Calculated properties

A surface Ta atom (bonded to 5 O, and to N of the adsorbate; 3.8 Å below the adsorbate-free surface's top heavy atom) beside intact adsorbed aniline on amorphous Ta2O5 with 4.7 OH per nm² (coverage 0.79 per nm²) was studied in HSE06 ΔSCF on r2SCAN+rVV10 geometries (remark: its lab check passed, but had no case like this; one small patch, and a learned potential made the glass; the surface is metastable, as it has a lower form; its calibration, in a metal, may not carry over; less sure for a transition metal in a compound), where its Ta 4f7/2 core-level binding energy (CLBE, from the surface's pre-adsorption vacuum level, aligned to one measured peak) equals 30.85 eV.

A surface Ta atom (bonded to H and 10 Ta, and to C and Si of the adsorbate; 0.2 Å above the adsorbate-free surface's top heavy atom) beside reacted SiHMe3 (split into C3H9Si (on Ta) and H (on Ta)) on adsorbate-free Ta (110) facet (coverage 0.81 per nm²) was studied in r2SCAN ΔSCF on r2SCAN+rVV10 geometries (remark: its lab check passed, but had no case like this; other products may be lower), where its Ta 4f7/2 binding energy (referenced to the Fermi level, calibrated to one measured line) equals 22.10 eV, its tantalum 4f7/2 core-electron binding energy shift (ΔCEBE) from the same level in the substrate equals 0.54 eV, its initial-state contribution to the Ta 4f7/2 core-level shift relative to the substrate peak equals 0.63 eV and its final-state (screening) contribution to the Ta 4f7/2 binding energy shift from the substrate line equals -0.09 eV.